{"formula": "amorphous InGaZnO4", "case": "O atom (bonded to 2 In and 2 Zn; 3.92 Å from the defect) at interstitial H (charge -1; as a hydroxyl; nearest metals Zn at 2.4 Å, Ga at 2.5 Å, Ga at 2.5 Å, In at 2.7 Å and Zn at 3.2 Å)", "xc": "r²SCAN", "remark": "such values missed their lab check; a learned potential made the glass; metals trap two of the electrons, and in HSE06 such forms are almost never as stable as charge +1; includes a lasting rearrangement of the glass", "NQCC C_Q for ¹⁷O [MHz]": 1.56, "quadrupolar asymmetry": 0.83}